Computed values

Calculations on a C atom (bonded to 4 Si at 1.83 to 2.06 Å; 1.8 Å from the defect's centre; 1.1 Å into the 4H-SiC from the interface at the Si face (0001) of 4H-SiC) at a Si dangling bond (backed by three C) (charge +1; 1.0 Å into the 4H-SiC from the interface at the Si face (0001) of 4H-SiC) in a stack of model 3 of SiO₂ on polar 4H-SiC surfaces with HSE06 hybrid DFT (remark: one small model of the interface) yield an intrinsic-atomic-orbital (IAO) charge of C (ground state) of -1.03 e.

Calculations on a C atom (bonded to 3 Si at 1.82 to 1.85 Å and 1 Al at 2.33 Å; 0.0 Å from the defect's centre; 0.9 Å into the 4H-SiC from the interface at the C face (000-1) of 4H-SiC) at a C dangling bond (backed by three Si) (charge -1; 0.9 Å into the 4H-SiC from the interface at the C face (000-1) of 4H-SiC) in a stack of Al₂O₃/4H-SiC(0001) interface with HSE06 hybrid DFT (remark: one small model of the interface) yield an intrinsic-atomic-orbital (IAO) charge of C (ground state) of -1.11 e.